| Crystal | Symmetry | Functional | Remark | ΔE_mix vs. I41/amd Cd2SSe and I41/amd Cd2STe [meV/atom] |
|---|---|---|---|---|
| Cd4S2TeSe | No. 119 | DFT-PBEsol | doubtful: the cell and its end members may not have kept one structure | 14.12 |